polar orthorhombic Hf$_{0.5}$Zr$_{0.5}$O$_{2}$ (space group 29) with cation-site Ho at 12.5% and compensating O vacancies on 3.12% of the O sublattice, at zero stress, single quasirandom Hf$_{14}$Zr$_{14}$Ho$_{4}$O$_{62}$ supercell without domain walls, tensor axes: 1 long axis, 3 along P (P = 0 in fluorite) by DFT-LDA (remark: not checked against measurements) -> elastic stiffness coefficient c11 (Voigt notation) 353 GPa, elastic stiffness coefficient c22 (Voigt notation) 393 GPa, elastic stiffness coefficient c33 (Voigt notation) 395 GPa, elastic stiffness coefficient c23 (Voigt notation) 143 GPa, elastic stiffness coefficient c13 (Voigt notation) 134 GPa, elastic stiffness coefficient c12 (Voigt notation) 161 GPa
amorphous oxide of In and Zn in the atomic ratio 1:2, metal with the most spin at an O vacancy holding one H (charge 0; with one electron trapped on metals) by r2SCAN meta-GGA (remark: not checked against measurements; a learned potential made the glass; this method's Ga and In couplings were 30 to 70% too small in two measured radicals; the isotropic part lacks core polarization; such forms are almost never the stable ones; some sites may ionize in a larger cell) -> isotropic hyperfine coupling constant of ¹¹⁵In, mean over 6 sites where the atom is In 2550 MHz, isotropic ¹¹⁵In HFCC (minimum over 6 sites with In as that atom) 1425 MHz, isotropic part of the ¹¹⁵In hyperfine tensor (highest across 6 sites where the atom concerned is In) 5342 MHz, ¹¹⁵In isotropic hyperfine constant a$_{iso}$, 1σ over 6 sites where that metal is In 1439 MHz
H-terminated Si(110) except at the reaction site, reaction Si2H6(g) → Si2H5* + H* (dissociative adsorption) at two top atoms that face each other across a trough (bare Si and bare Si), 1.25 nm² surface cell by transition-state theory on r²SCAN+rVV10 (remark: this method missed its lab check on barriers; a barrierless path may exist) -> log10 of the reaction rate per free site in s⁻¹ from the gas at 1 Torr and 400 °C 3.3, log10 of the reaction rate per free site in s⁻¹ from the gas at 1 Torr and 600 °C 3.2, log10 of the reaction rate per free site in s⁻¹ from the gas at 1 Torr and 800 °C 3.2, log10 of the reaction rate per free site in s⁻¹ from the gas at 1 Torr and 1000 °C 3.3, log10 of the surface reaction rate constant in s⁻¹, starting from the adsorbed state, at 400 °C 11.0, log10 of the surface reaction rate constant in s⁻¹, starting from the adsorbed state, at 600 °C 11.1
corundum (alumina), H replacing O (HO), defect charge -2, 1 unpaired spin, H shifted off its lattice site, akin to an interstitial-vacancy complex, no phonon scattering by electrons or holes, 1E20 defects/cc, mean over crystal directions by HSE06 (partly with r²SCAN force constants) + T-matrix and Boltzmann transport (remark: the same calculation in r2SCAN missed its lab check on dopants that give free carriers; leaves out scattering by the defect's spin or reorientation) -> κ$_{lat}$ at room temperature with the defects modeled as pure mass disorder 37.0 W/(m·K)
alpha-quartz silica (P3$_{2}$21), vacancy–Zr complex (VSi–ZrSi), μ$_{tot}$(q = +1) = 1 μB, μ$_{tot}$(q = 0) = 0 μB by HISS (remark: such values missed their lab check) -> Franck–Condon energy E$_{FC}$ in final charge state +1, from the ground-state geometry of initial charge state 0 1.77 eV, Huang–Rhys factor S for relaxation in charge state +1 from the geometry of charge state 0 66, ħΩ (charge +1, +1/0 configuration coordinate) 23 meV, Franck–Condon energy E$_{FC}$ in final charge state 0, from the ground-state geometry of initial charge state +1 2.08 eV, Huang–Rhys factor S for relaxation in charge state 0 from the geometry of charge state +1 56, ħΩ (charge 0, +1/0 configuration coordinate) 33 meV
diffusion of the pair of substitutional Al and a vacancy on Si sites along the (011) twin boundary in MnP-type NiSi by DFT (PBEsol) (remark: not checked against measurements) -> migration barrier along [100] 1.35 eV, migration barrier along [01$\bar{1}$] 1.35 eV, lowest-direction migration energy relative to bulk -0.18 eV, migration barrier in the easiest direction minus the bulk's, plus the segregation energy -0.49 eV
Si$_{3}$H$_{8}$ on Si-precovered (13.4 nm⁻²) Ni-terminated δ-Ni$_{2}$Si(100), b<a<c, surface cell area 1.05 nm² by rev-vdW-DF2 -> net atoms-in-molecules (AIM) charge of the adsorbate -0.05 e, ΔΦ$_{ads}$ -0.13 eV, highest harmonic vibrational frequency of the adsorbate 2158 cm⁻¹
gaseous TiH(iPr)3⁺, doublet, rearranged, cation of: hydridotriisopropyltitanium by ωB97X-D3(BJ) -> ZPVE 7.917 eV